DFT results

An ordered monolayer of the carboxylic acid C7H5F9O2 (R-COOH → RCOO* + ½ H2, R = 1H,1H,2H,2H-perfluorohexyl) on pristine Pt(111) (molecules packed at 3 per nm², 1 to a cell) was studied in rev-vdW-DF2, where its no. of gauche bonds in tails equals 0 per cell, its avg. no. of bonds to substrate equals 2 per molecule and its bond length ⟨r(O_mol–Pt_surf)⟩ equals 2.11 Å.